Computed values

orthorhombic Cu2PdSi in Amm2
functional: MN15-L
remark: doubtful
Fermi-surface average of vF: 7.351 10⁵ m/s

tetragonal Ru2MoTi in P4/mmm, (100) biaxial strain, ε = -0.8%
functional: AM05
Fermi-surface average of vF: 4.173 10⁵ m/s

NiAs-type scandium monotelluride, (10-10) biaxial strain, ε = -1.5%
functional: DFT (LDA)
remark: doubtful
Fermi-surface average of vF: 3.097 10⁵ m/s

tetragonal PtNb in P4/nmm, at the lattice parameters of NbCu
functional: DFT (PBEsol)
remark: doubtful
Fermi-surface average of vF: 4.726 10⁵ m/s